[scalar-relativistic MP2] two-atom system of uncharged V and Y in free space, lowest-energy spin-unrestricted solution found (remark: less sure, as one determinant describes the pair poorly; unlike r2SCAN's): net number of unpaired electrons at 1.8 Å = 0.00
[rev-vdW-DF2] reaction Ru(PhEt)* + O* → Ru(cyclo[C(CHCH3)CHCHCHCHCH])* + OH* on Ru(0001), PhEt: ethylbenzene (remark: this method missed its lab check; the barrier may be too low, as DFT didn't follow the whole path): Ea relative to separately adsorbed reactants = 1.39 eV